DFT results

compound, symmetry, case, theory, calculated VBM–CBM gap [eV]
CaCu9Cd2, P4/mbm, -, LDA, 0.0
Sr2MgZnBi4, I-4m2, "(100) face, t_film = 4.5 Å", HSE06, 0.9